First-principles data

When Li3ErI6 (C2) is calculated with r²SCAN+rVV10, the largest coupling of a longitudinal thickness vibration is 3.6 %, the largest longitudinal piezoelectric strain coefficient is 15.4 pC/N, the largest longitudinal piezoelectric stress coefficient is 0.30 C/m², the largest transverse coefficient e31,f of a clamped film is 0.23 C/m², the largest longitudinal piezoelectric voltage coefficient is 171.3 mV m/N and the largest harvesting figure e31,f²/ε is 0.6 GPa.
When Al2GeS (#122) is calculated with DFT (r2SCAN), the largest coupling of a longitudinal thickness vibration is 0.3 %, the largest longitudinal piezoelectric strain coefficient is 2.2 pC/N, the largest longitudinal piezoelectric stress coefficient is 0.22 C/m², the largest transverse coefficient e31,f of a clamped film is 0.21 C/m², the largest longitudinal piezoelectric voltage coefficient is 19.8 mV m/N and the largest harvesting figure e31,f²/ε is 0.4 GPa.
We ran DFT (r2SCAN) on Na2CdGeO4 (#82) and found that its largest coupling of a longitudinal thickness vibration is 7.0 %, its largest longitudinal piezoelectric strain coefficient is 11.8 pC/N, its largest longitudinal piezoelectric stress coefficient is 0.71 C/m², its largest transverse coefficient e31,f of a clamped film is 0.80 C/m², its largest longitudinal piezoelectric voltage coefficient is 168.4 mV m/N and its largest harvesting figure e31,f²/ε is 10.2 GPa.
We ran r²SCAN+rVV10 on ordered Hg0.25Zn0.75Te (#121) and found that its largest coupling of a longitudinal thickness vibration is 0.0 %, its largest longitudinal piezoelectric strain coefficient is 0.385 pC/N, its largest longitudinal piezoelectric stress coefficient is 0.02 C/m², its largest transverse coefficient e31,f of a clamped film is 0.03 C/m², its largest longitudinal piezoelectric voltage coefficient is 3.5 mV m/N and its largest harvesting figure e31,f²/ε is 0.0 GPa.
We ran r²SCAN+U, with HSE06's ε∞ on Bi2FeGaO6 (#1) and found that its largest coupling of a longitudinal thickness vibration is 25.2 %, its largest longitudinal piezoelectric voltage coefficient is 164.8 mV m/N, its largest harvesting figure e31,f²/ε is 26.8 GPa and its largest coupling of a shear thickness vibration is 37.9 %.
When calcium zirconate (#161) is calculated with DFT (r2SCAN), the largest coupling of a longitudinal thickness vibration is 7.9 %, the largest longitudinal piezoelectric strain coefficient is 12.0 pC/N, the largest longitudinal piezoelectric stress coefficient is 1.86 C/m², the largest transverse coefficient e31,f of a clamped film is 1.05 C/m², the largest longitudinal piezoelectric voltage coefficient is 53.9 mV m/N and the largest harvesting figure e31,f²/ε is 5.2 GPa.
We ran DFT (r2SCAN) on chalcopyrite zinc silicon arsenide and found that its largest coupling of a longitudinal thickness vibration is 0.1 %, its largest longitudinal piezoelectric strain coefficient is 0.9 pC/N, its largest longitudinal piezoelectric stress coefficient is 0.11 C/m², its largest transverse coefficient e31,f of a clamped film is 0.16 C/m², its largest longitudinal piezoelectric voltage coefficient is 7.6 mV m/N and its largest harvesting figure e31,f²/ε is 0.2 GPa.
We ran DFT (r2SCAN) on Hg2BeTe3 (#36) and found that its largest coupling of a longitudinal thickness vibration is 0.1 %, its largest longitudinal piezoelectric strain coefficient is 2.8 pC/N, its largest longitudinal piezoelectric stress coefficient is 0.11 C/m², its largest transverse coefficient e31,f of a clamped film is 0.12 C/m², its largest longitudinal piezoelectric voltage coefficient is 18.6 mV m/N and its largest harvesting figure e31,f²/ε is 0.1 GPa.
When AgGaGeO4 (#161) is calculated with DFT (r2SCAN), the largest coupling of a longitudinal thickness vibration is 6.4 %, the largest longitudinal piezoelectric strain coefficient is 8.3 pC/N, the largest longitudinal piezoelectric stress coefficient is 0.55 C/m², the largest transverse coefficient e31,f of a clamped film is 0.35 C/m², the largest longitudinal piezoelectric voltage coefficient is 164.4 mV m/N and the largest harvesting figure e31,f²/ε is 2.9 GPa.